First-principles data

We ran LDA on Sc-doped wurtzite AlN with Sc on 16.7% of cation sites (film orientation (0001), -1% biaxial strain, Al40Sc8N48 simulation cell, one quasi-random structure) (remark: not checked against measurements) and found that its ε⊥(0) relative to c at fixed strain is 8.83 and its ε33^S (static) is 10.95. We ran r2SCAN on wurtzite AlN with Mg on 16.7% of the cation sites and Sn on 16.7% of the cation sites (stress-free, one quasi-random Al32Mg8Sn8N48 cell) and found that its ε⊥(0) relative to c at fixed strain is 8.72 and its ε33^S (static) is 10.27. We ran PBEsol on Mg-V co-doped wurtzite AlN with 33.3% Mg and 16.7% V on the cation sites (fully relaxed Al24Mg16V8N48 supercell, one special quasi-random structure) (remark: the gap is narrow, which makes responses unsure) and found that its ε⊥(0) relative to c at fixed strain is 11.95 and its ε33^S (static) is 15.62. We ran PBEsol on wurtzite AlN with Ca on 2.08% of the cation sites and O on 2.08% of the anion sites (fully relaxed Al47CaN47O supercell, one special quasi-random structure) and found that its ε⊥(0) relative to c at fixed strain is 8.32 and its ε33^S (static) is 9.99. We ran r²SCAN+rVV10 on Zn-Si co-doped wurtzite Al0.67Sc0.33N with 2.08% Zn and 2.08% Si on the cation sites (fully relaxed Al30Sc16SiZnN48 supercell, one special quasi-random structure) and found that its ε⊥(0) relative to c at fixed strain is 9.49 and its ε33^S (static) is 13.22. When Gd-doped wurtzite GaN with Gd on 8.33% of cation sites (film orientation (0001), 0% biaxial strain, Ga44Gd4N48 simulation cell, one quasi-random structure) is calculated with PBEsol (remark: not checked against measurements), the ε⊥(0) relative to c at fixed strain is 10.80 and the ε33^S (static) is 12.31. We ran r²SCAN+rVV10 on Mg-Hf co-doped wurtzite AlN with 16.7% Mg and 16.7% Hf on the cation sites (film orientation (0001), +1% biaxial strain, Al32Mg8Hf8N48 simulation cell, one quasi-random structure) (remark: not checked against measurements) and found that its ε⊥(0) relative to c at fixed strain is 9.03 and its ε33^S (static) is 12.59. When wurtzite AlN with Mg on 16.7% of the cation sites and Ti on 16.7% of the cation sites ((0001) film at -3% biaxial strain, one quasi-random Al32Mg8Ti8N48 cell) is calculated with LDA (remark: not checked against measurements), the ε⊥(0) relative to c at fixed strain is 9.47 and the ε33^S (static) is 11.15. We ran r²SCAN+rVV10 on wurtzite GaN with 6.25% Mg on the cation sublattice compensated by V_N on 2.08% of N sites (fully relaxed Ga45Mg3N47 supercell, one special quasi-random structure) (remark: not checked against measurements) and found that its ε⊥(0) relative to c at fixed strain is 9.60 and its ε33^S (static) is 10.79. When wurtzite ZnO with La on 4.17% of the cation sites and compensating vacancies on 2.08% of the cation sites (stress-free, one quasi-random Zn45La2O48 cell) is calculated with LDA (remark: not checked against measurements), the ε⊥(0) relative to c at fixed strain is 11.39 and the ε33^S (static) is 11.27. We ran HSE06 on Ca-Ti co-doped wurtzite AlN with 16.7% Ca and 16.7% Ti on the cation sites (fully relaxed Al32Ca8Ti8N48 supercell, one special quasi-random structure) and found that its ε⊥(0) relative to c at fixed strain is 9.97 and its ε33^S (static) is 13.23. We ran LDA on wurtzite GaN with Y on 8.33% of the cation sites ((0001) film at +3% biaxial strain, one quasi-random Ga44Y4N48 cell) (remark: not checked against measurements) and found that its ε⊥(0) relative to c at fixed strain is 11.34 and its ε33^S (static) is 12.58. When Sc-doped wurtzite GaN with Sc on 29.2% of cation sites (fully relaxed Ga34Sc14N48 supercell, one special quasi-random structure) is calculated with HSE06 (remark: not checked against measurements), the ε⊥(0) relative to c at fixed strain is 10.18 and the ε33^S (static) is 12.30. When wurtzite AlN with In on 16.7% of the cation sites, with the dopants filling adjacent basal planes in turn (stress-free, Al40In8N48 cell) is calculated with LDA, the ε⊥(0) relative to c at fixed strain is 8.80 and the ε33^S (static) is 9.97. We ran PBEsol on Ca-Hf co-doped wurtzite AlN with 16.7% Ca and 16.7% Hf on the cation sites (film orientation (0001), -1% biaxial strain, Al32Ca8Hf8N48 simulation cell, one quasi-random structure) (remark: not checked against measurements) and found that its ε⊥(0) relative to c at fixed strain is 10.19 and its ε33^S (static) is 12.78. When wurtzite AlN with oxygen substituted on 6.25% of anion sites and a compensating cation-vacancy concentration of 2.08% of cation sites ((0001) film, biaxial misfit strain -3%, Al47N45O3 computational cell) is calculated with PBEsol (remark: not checked against measurements), the ε⊥(0) relative to c at fixed strain is 7.68 and the ε33^S (static) is 9.21.